DFT results

Formula	Case	Method	R(Si-Ge) in the transition-state geometry, new bond [Å]	Distance between Si and H at the transition state, the shorter of two bonds the reaction forms [Å]	Distance between Si and H at the transition state, the longer of two bonds the reaction forms [Å]	Transition-state interatomic distance of the Si–Si bond broken in the reaction [Å]	d(Si–H) at the TS (bond cleaved) [Å]	d(Ge–H) at the TS (bond cleaved) [Å]
H/Si(001)-(2×1)	reaction Si2H6(g) + H* → SiH3* + SiH4(g) (exchange with a surface group; the molecule's Si atom gives one of its own H atoms to the leaving group, and takes the surface's) at a surface Ge atom next to Si, 2.36 nm² cell	r²SCAN+rVV10	3.53	1.63	2.23	2.74	1.65	1.56